Computed values

Zn on Al's site near the interface of amorphous Al2O3 on amorphous In3GaZn2O8 (1.3 Å into the amorphous Al2O3 from interface 1, at a site bonded to 4 O) was studied in HISS (remark: one site in one model; shallow levels aren't counted; includes a wider rearrangement of the stack), where its equilibrium trap charge state with EF at Ev of a-In3GaZn2O8 equals 1 e and its defect charge state with the Fermi level at the conduction band edge of amorphous In3GaZn2O8 equals -1 e.